r2SCAN meta-GGA predicts that Si$_3$C$_5$ (space group I-42m) has a calculated band gap of 1.54 eV. r2SCAN meta-GGA gives BaPt$_8$HgSi$_8$ (space group P4/m) a volume of 18.1 Å³ per atom. r2SCAN meta-GGA predicts that Ni$_2$Sb (space group R-3m) has a density of 9.02 g/cm³ and a states at Fermi level of 0.582 per eV per atom. r2SCAN meta-GGA predicts that Ti$_2$P$_3$ (space group P6$_3$/mmc) has a density of 3.62 g/cm³, an energy above competing phases of 212 meV/atom, a cohesive energy of 4.75 eV/atom and a states at Fermi level of 0.60 per eV per atom.